## gaseous SiCpF, name: (cyclopentadienyl)fluorosilicon
ωB97M-V//ωB97X-D3(BJ) results
remark: not checked against measurements; the ion is at best metastable
adiabatic electron affinity (the anion is rearranged): -0.02 eV
anion vertical detachment energy (the anion is rearranged): 0.77 eV

## gaseous YCl2(AsH3), name: (arsine)dichloroyttrium
ωB97M-V//ωB97X-D3(BJ) results
remark: not checked against measurements; a ground state's spin is unsure
adiabatic electron affinity: 1.34 eV